First-principles data

HSE06 hybrid DFT gives the (100) surface of MoB (I41/amd) (6.2 Å film) a work function of 4.3 eV.

DFT (PBEsol) predicts that a (110) film of VPt3Zn2 (about 8 Å thick ({110} on the underlying tetragonal axes), with Ni for the outermost Pt) has an average nearest-neighbor distance of 2.506 angstrom, an out-of-plane distance between the outermost atoms of 5.819 angstrom and a nearest-neighbour distance from a substitution site to the rest of the slab of 2.442 angstrom.